First-principles data

PET-OMat-S (machine-learned potential) predicts that monoclinic Sc3Y2N5 in C2/m (sheared by +2.4% between the [001] and [010] axes) has a strain energy per atom of 2.925 meV per atom and a shearing stress of 3.046 GPa.

GGA-PBE gives wurtzite GaP in P63mc (-0.75% biaxial strain in the (0001) plane) a strain energy per atom of 1.518 meV per atom and an average of the two in-plane principal stresses (tension taken as positive) of -1.447 GPa.

rSCAN predicts that orthorhombic Al4PAs2Sb in Pmm2 (under uniaxial strain of +1.6% in the [100] direction) has a strain energy per atom of 2.065 meV per atom and a uniaxial stress σ (positive in tension) of 1.745 GPa.

GFN1-xTB (tight binding) predicts that rhombohedral GaIn4P3As2 in R3m (under biaxial strain of -2.4% in the (0001) plane) has a strain energy per atom of 10.07 meV per atom and an average of the two in-plane principal stresses (tension taken as positive) of -2.625 GPa.

GGA-PBEsol gives orthorhombic AgLiS2 in Pnnm (under uniaxial strain of -0.75% in the [001] direction) a strain energy per atom of 0.229 meV per atom and a uniaxial stress σ (positive in tension) of -0.504 GPa.

r²SCAN predicts that tetragonal AgLaSb2 in P4/nmm (+2.4% (100) biaxial strain, out-of-plane dimension fixed) has a strain energy per atom of 13.36 meV per atom and an average of the two in-plane principal stresses (tension taken as positive) of 3.165 GPa.

MACE-MPA-0 (machine-learned potential) predicts that Mn3FeSi4 in R3 (-1% uniaxial strain along [0001]) has a strain energy per atom of 1.068 meV per atom and a uniaxial stress σ (positive in tension) of -2.945 GPa.

PET-OMat-S+D3(BJ) (machine-learned potential) gives ZrCl4 in P2/c (+1.5% biaxial strain in the (010) plane) a strain energy per atom of 0.981 meV per atom and an average of the two in-plane principal stresses (tension taken as positive) of 0.362 GPa.

LDA predicts that Sr2CuO2I2 in I4/mmm (-0.8% uniaxial strain along [110]) has a strain energy per atom of 0.536 meV per atom and a uniaxial stress σ (positive in tension) of -1.012 GPa.

PET-MAD-S 1.6 (machine-learned potential) predicts that rhombohedral BiAlSc2O6 in R3 (+2% (0001) biaxial strain, out-of-plane dimension fixed) has a strain energy per atom of 12.28 meV per atom and an average of the two in-plane principal stresses (tension taken as positive) of 8.260 GPa.

MACE-MPA-0 (machine-learned potential) predicts that trigonal PbSi3C4 in P3m1 (under uniaxial strain of +0.75% in the [11-20] direction) has a strain energy per atom of 0.614 meV per atom and a uniaxial stress σ (positive in tension) of 2.103 GPa.

GFN1-xTB (tight binding) predicts that orthorhombic Al4P2AsSb in Pmm2 (ε = +1.5% along [100], all other strain components zero) has a strain energy per atom of 1.850 meV per atom and a uniaxial stress σ (positive in tension) of 1.745 GPa.

GGA-PBEsol gives hcp Tm in P63/mmc (-1% uniaxial strain along [11-20]) (remark: doubtful) a strain energy per atom of -1.689 meV per atom.

SevenNet-l3i5 (machine-learned potential) gives monoclinic SnSi5C4Ge2 in Cm (under biaxial strain of +0.75% in the (010) plane) a strain energy per atom of 1.198 meV per atom and an average of the two in-plane principal stresses (tension taken as positive) of 1.746 GPa.

GGA-PBE predicts that trigonal GaBP2 in P3m1 (under uniaxial strain of -2% in the [0001] direction) has a strain energy per atom of 5.893 meV per atom and a uniaxial stress σ (positive in tension) of -5.894 GPa.

rSCAN predicts that α-AlLiO2 in R-3m (under biaxial strain of -2.4% in the (0001) plane) has a strain energy per atom of 17.02 meV per atom and an average of the two in-plane principal stresses (tension taken as positive) of -14.44 GPa.

MACE-MPA-0 (machine-learned potential) predicts that matlockite-type SrFBr in P4/nmm (sheared by +3.6% between the [001] and [110] axes) (remark: doubtful: it relaxed to a cell whose proportions differ from the given one's by over 8%) has a strain energy per atom of 1.928 meV per atom and a shearing stress of 0.742 GPa.

LDA gives rhombohedral SnHfCs4Cl12 in R-3m (under biaxial strain of +3% in the (10-10) plane) a strain energy per atom of 5.488 meV per atom and an average of the two in-plane principal stresses (tension taken as positive) of 0.982 GPa.

GGA-PBE predicts that tetragonal Ti2ZrSr3O9 in P4/mmm (under biaxial strain of +1.5% in the (001) plane) has a strain energy per atom of 5.769 meV per atom and an average of the two in-plane principal stresses (tension taken as positive) of 4.849 GPa.

LDA predicts that hexagonal Pb2Mo in P6422 (ε = -2.25% along [1-100], all other strain components zero) has a strain energy per atom of 5.798 meV per atom and a uniaxial stress σ (positive in tension) of -4.101 GPa.

PET-OMat-S+D3(BJ) (machine-learned potential) gives monoclinic Sn3S5Se in Cm (sheared by +1.5% between the [100] and [010] axes) a strain energy per atom of 0.283 meV per atom and a shearing stress of 0.245 GPa.

MACE-MPA-0 (machine-learned potential) gives monoclinic Si7C in C2/m (under biaxial strain of +0.75% in the (001) plane) a strain energy per atom of 0.972 meV per atom and an average of the two in-plane principal stresses (tension taken as positive) of 1.161 GPa.

PET-MAD-S 1.6 (machine-learned potential) predicts that TiNb3Al2C2 in P3m1 (-1.2% biaxial strain in the (0001) plane) has a strain energy per atom of 4.083 meV per atom and an average of the two in-plane principal stresses (tension taken as positive) of -3.903 GPa.

GGA-PBE predicts that wurtzite CuCl (under biaxial strain of +1% in the (0001) plane) has a strain energy per atom of 0.594 meV per atom and an average of the two in-plane principal stresses (tension taken as positive) of 0.637 GPa.

PET-OMAD-S (machine-learned potential) predicts that orthorhombic Ta2O5 in Cmmm (+1.6% (001) biaxial strain, out-of-plane dimension fixed) has a strain energy per atom of 11.93 meV per atom and an average of the two in-plane principal stresses (tension taken as positive) of 8.335 GPa.

Stillinger-Weber (force field) gives trigonal ZnHgCd2S4 in P3m1 (under uniaxial strain of -1% in the [11-20] direction) a strain energy per atom of 0.743 meV per atom and a uniaxial stress σ (positive in tension) of -1.009 GPa.

PET-OMat-S (machine-learned potential) predicts that K2NaAlF6 in Fm-3m (+2% biaxial strain in the (110) plane) has a strain energy per atom of 2.944 meV per atom and an average of the two in-plane principal stresses (tension taken as positive) of 1.603 GPa.

SevenNet-0 (machine-learned potential) gives HfGe4SiN8 in R3m (+1.6% biaxial strain in the (10-10) plane, other dimensions held) a strain energy per atom of 8.489 meV per atom and an average of the two in-plane principal stresses (tension taken as positive) of 7.762 GPa.

GGA-PBE gives a 2D sheet of Sn2HfSSe5 (+1% uniaxial strain along the shortest lattice vector, other dimensions fixed) a strain energy per atom of 0.800 meV per atom and a uniaxial stress (tension positive) of 0.628 N/m.

PBE+D3 predicts that cubic Hg4SeTe3 in P-43m (under uniaxial strain of -1.2% in the [111] direction) has a strain energy per atom of 0.454 meV per atom and a uniaxial stress σ (positive in tension) of -0.482 GPa.

MEAM (force field) gives hexagonal FeCo in P-6m2 (-1.5% (0001) biaxial strain, out-of-plane dimension fixed) a strain energy per atom of 7.519 meV per atom and an average of the two in-plane principal stresses (tension taken as positive) of -7.316 GPa.

MACE-MPA-0 (machine-learned potential) gives monoclinic Pt3TiSi3Ge in Pm (under uniaxial strain of +1% in the [010] direction) a strain energy per atom of 0.332 meV per atom and a uniaxial stress σ (positive in tension) of 0.694 GPa.